Simulation summary

* tetragonal Ca2Ni2O5 (space group P4/mmm), biaxially strained by +2.4% in the (110) plane: DFT-LDA electronic DOS in a window of about ±0.2 eV centered on the Fermi energy 0.716 states/eV per atom
* rhombohedral RuAgF6 (space group R-3), under uniaxial strain of -1.2% in the [0001] direction: DFT (PBEsol) volume 15 A^3/atom
* Ti4Mn3Fe (space group I4/mmm), I4/mmm order with 50% unlike pairs: optB88-vdW (remark: doubtful: it includes the strain energy of another functional's geometry) E_f -0.3 eV atom⁻¹
* orthorhombic NbWRuNi5 (space group Pmm2), biaxially strained by -3% in the (001) plane: r2SCAN meta-GGA electronic DOS in a window of about ±0.2 eV centered on the Fermi energy 1.141 states/eV per atom, E_strain 22.61 meV atom⁻¹, ⟨σ_∥⟩ (tension positive) -10.29 GPa
* α-divanadium pentoxide (space group Pmmn), under +3% shear between [001] and [010]: r2SCAN meta-GGA mean nearest-neighbour (NN) spacing 1.697 Å, shortest V–X distance (X in the first shell) 1.590 Å, distance from vanadium to the furthest atom in its first coordination sphere 2.038 Å
* monoclinic CrRu2 (space group C2/m), biaxially strained by -2.4% in the (001) plane: rev-vdW-DF2 electronic DOS in a window of about ±0.2 eV centered on the Fermi energy 1.035 states/eV per atom
* rhombohedral ordered GaP0.8As0.2 (space group R-3m): MACE-MPA-0 (machine-learned potential) softest optical mode frequency at q = 0 (negative if unstable) 58.02 1/cm
* monoclinic Ti2V2Si2C (space group Cm): DFT-LDA electronic DOS in a window of about ±0.2 eV centered on the Fermi energy 0.681 states/eV per atom
* cubic CoCu4In (space group F-43m), (001)-plane biaxial strain: +1.6%, cell clamped out of plane: DFT (PBEsol) electronic DOS in a window of about ±0.2 eV centered on the Fermi energy 0.854 states/eV per atom, DOS spin polarization near E_F -54.77 %, largest atomic spin magnetic moment 1.183 μB, E_strain 4.886 meV atom⁻¹, ⟨σ_∥⟩ (tension positive) 4.605 GPa
* orthorhombic CoAl2SO8 (space group Cmmm), biaxially strained by -0.8% in the (001) plane: r2SCAN meta-GGA net spin moment 0.1 Bohr magnetons per atom
* orthorhombic C3H20N4O10 (space group Fmm2), under 1 GPa: r2SCAN+D3(BJ) effective mass of electrons 0.63 mₑ
* cubic Sc2IrCo (space group Fm-3m): DFT (PBEsol) electronic DOS in a window of about ±0.4 eV centered on the Fermi energy 0.408 states/eV per atom, DOS spin polarization near E_F 14.65 %, largest atomic spin magnetic moment 0.460 μB, ΔE relative to the P4/mmm ordered structure (67% unlike pairs) -15.97 meV atom⁻¹
* rhombohedral HfTiFe3P2 (space group R3m): DFT (PBEsol) E_f -0.8 eV atom⁻¹
* rhombohedral Zr3TaNb8 (space group R3m), biaxially strained by +0.5% in the (10-10) plane: r2SCAN meta-GGA lattice parameter a 5.483 Å, unit-cell parameter c 27.18 Å, theoretical density 8.382 g/cc, mean nearest-neighbour (NN) spacing 2.886 Å, shortest Zr–X distance (X in the first shell) 3.170 Å, distance from zirconium to the furthest atom in its first coordination sphere 3.438 Å
* tetragonal PbAl2ZrO6 (space group P4/mmm): MACE-MPA-0 (machine-learned potential) softest optical mode frequency at q = 0 (negative if unstable) -225.9 1/cm
* orthorhombic La2Ag3Al (space group Fmmm), under +6.75% shear between [001] and [010]: r2SCAN meta-GGA mean nearest-neighbour (NN) spacing 2.854 Å, shortest Ag–X distance (X in the first shell) 2.612 Å, distance from silver to the furthest atom in its first coordination sphere 2.905 Å
* orthorhombic CoGaGe (space group Pnma): MACE-MPA-0 (machine-learned potential) (remark: without LO-TO splitting) highest optical phonon frequency at Γ 277 1/cm
* BaMgCu (space group P4/nmm): sX-LDA electronic DOS in a window of about ±0.2 eV centered on the Fermi energy 0.741 states/eV per atom
* BaSrTl4Te4 (space group P2/m): DFT-LDA orientationally averaged effective hole mass (harmonic average) 0.298 mₑ
* LiIrSn2O6 (space group R3): DFT (PBEsol) electronic DOS in a window of about ±0.2 eV centered on the Fermi energy 0.354 states/eV per atom, shear modulus (VRH average) 62.44 GPa, E_VRH 161.0 GPa, single-crystal elastic constant C11 228.4 GPa, single-crystal elastic constant C12 98.08 GPa, single-crystal elastic constant C13 91.62 GPa
* triclinic C18H12N4 (space group P-1), under 2 GPa: PBEsol+D3(BJ) orientationally averaged effective hole mass (harmonic average) 0.616 mₑ
* trigonal V3MnAl2C2 (space group P3m1): DFT (PBEsol) volume 12 A^3/atom
* tetragonal MgPt4PdSb (space group P4/mmm): MACE-MPA-0 (machine-learned potential) bulk elastic modulus 159 GPa
* rokühnite (H4FeO2Cl2), under uniaxial strain of +3% in the [001] direction: vdW-DF-cx largest atomic spin magnetic moment 3.528 μB, uniaxial normal stress (compression negative) 1.050 GPa